Calculations on IrZn$_2$ (space group Fm-3m, no. 225) with HSE06 yield a theoretical band gap of 0.00 eV. In experiments on IrZn2 (phase not stated), the band gap is 0 eV (a metal, no gap). With r²SCAN+SOC, we obtain for K2CaTe2 (space group Ibam) a formation energy of -1.43 eV/atom. Calculations on ZrAlC$_2$ (space group P4/mmm, no. 123) with LDA yield a formation energy of 0.00 eV/atom. Calculations on ZnTaN2 (space group P4/mmm) with HSE06 (remark: doubtful: it includes the strain energy of another functional's geometry) yield a formation energy of -0.51 eV/atom. With PET-OMat-S (machine-learned potential), we obtain for PdAu2AgIn (space group P3m1) (remark: without LO-TO splitting) a highest zone-center phonon frequency of 154 cm-1. Calculations on hexagonal barium bromide (+3% uniaxial strain along [1-100]) with GW (G0W0 from r²SCAN) yield a theoretical band gap of 6.01 eV. Calculations on CsRbK$_2$CuAs$_2$ (space group R3m, no. 160) with HSE06 yield a volume of 39.9 Å³/atom. With r²SCAN, we obtain for In2GaAl3N6 (space group P31m) a volume of 12.2 Å³/atom.